formula & space group & case & theory & remark & result \\
\hline
lone Mn adatom at a square-microfaceted A step on Zn(0001) & - & - & r²SCAN+rVV10 & the adatom is metastable, as it's lower once it enters or rearranges the surface & closest Zn contact distance at the base of the step 2.62 Å; QTAIM charge at the foot of the step 0.49 e; absolute value of the Hirshfeld magnetic moment at the step's foot 4.58 μB \\
clean GaN(10-10) & - & Sn atom (bonded to 4 N, and to N of the surface) of intact adsorbed Sn(NMe2)4, areal coverage of 1.01 per square nanometer & r²SCAN ΔSCF on r²SCAN+rVV10 geometries & not checked against measurements & Sn 3d5/2 BE shift referenced to Sn bonded to 4 N in the free tetrakis(dimethylamino)tin molecule 0.03 eV; initial-state part of the Sn 3d5/2 shift (relative to Sn bonded to 4 N in gaseous Sn(NMe2)4) 1.31 eV; final-state (screening) part of the Sn 3d5/2 shift (relative to Sn bonded to 4 N in gaseous Sn(NMe2)4) -1.28 eV \\
In2O3 (Ia-3) with Nb on 1.56% of the In sites (4.8×10²⁰ cm⁻³) & - & periodic array of neutral dopants, site beside 6 O, at the undoped r2SCAN lattice, site symmetry 2, no spin-orbit coupling & TASK on r²SCAN geometries & not checked against measurements & number of free electrons donated by each dopant atom 2 \\
amorphous indium gallium zinc oxide with an atomic ratio of In:Ga:Zn = 2:3:1 & - & In atom (bonded to 5 O at 2.11 to 2.19 Å), defect-free quenched configuration #6 & HSE06 on r²SCAN geometries & such values missed their lab check, which had only other elements; a learned potential made the glass & indium-115 quadrupolar coupling C_Q 332 MHz \\
inverse spinel SnZn2O4 & P4122, No. 91 & point defect Mo_i, optimal growth conditions for doping, Mo at -0.86 eV on a chemical-potential scale where the pure element is 0 & r²SCAN with HSE06 band edges & a lower state may be missing; the guest may have taken a host atom's site; an unsure finite-size correction; not checked against measurements & formation energy E_f of the defect with charge +4 for a Fermi level at the top of the valence band -6.58 eV; formation energy E_f of the defect with charge +3 for a Fermi level at the top of the valence band -4.76 eV; energy of defect formation with the Fermi level at the gap centre -0.04 eV \\
amorphous Ga-Zn oxide (Ga:Zn = 1:5) & - & Zn atom (bonded to 4 O; to 5 O without the defect; 3.20 Å from the defect) at an O vacancy holding two H (charge 0; as two H on metals; the missing O was bonded to 1 Ga and 3 Zn; nearest metals Ga at 1.8 Å, Zn at 2.0 Å, Zn at 2.7 Å, Zn at 2.8 Å and Zn at 3.1 Å) & r2SCAN & such values missed their lab check; a learned potential made the glass & C_Q (e²qQ/h) of ⁶⁷Zn -17.1 MHz; η_Q 0.22 \\
β-Ga2O3 & C2/m & Nb on Ga's site, charge +1, spin 1/2, on the Ga site with 6 O at a mean 2.00 Å, about Cs symmetry, nucleus: Nb with 6 O at 1.97 to 2.14 Å, part of the defect and with the most spin & DD-PBE0 on HSE06 geometries & not checked against measurements & C_Q(⁹³Nb) 53.8 MHz \\
amorphous In-Zn-O with In:Zn = 1:1 & - & O atom (bonded to 4 In; 3.09 Å from the defect) at interstitial H (charge -1; as a hydroxyl; nearest metals In at 2.6 Å, In at 2.7 Å, In at 3.2 Å, In at 3.2 Å and In at 3.4 Å) & r2SCAN & not checked against measurements; a learned potential made the glass; it may ionize in a larger cell; metals trap two of the electrons, and in HSE06 such forms are almost never as stable as charge +1; without the cell's charged background, about 0.2 eV higher per unit of positive charge; with the core hole its sign may differ & initial-state O 1s core-level binding energy shift relative to the O average in the defect-free film -0.23 eV; initial-state ΔBE(O 1s) vs. the same atom without the defect -0.30 eV \\